Computed values

the reaction Mo(N(CH3)2)4* → Mo(CH3NCH2)(N(CH3)2)3* + H* on Mo(110) precovered with 9.1 C per nm², 1.75 nm² cell by harmonic transition-state theory on rev-vdW-DF2 (remark: this method missed its lab check on clean surfaces' barriers; the surface itself rearranges; the layer rearranges into a lower form than its reference; the layer has a lower arrangement that the search missed; counts from the reactant's rearranged layer; may include a further rebuilding of the surface) → log10 of the reverse reaction rate per site in s⁻¹ at unit coverages and 300 °C -1.2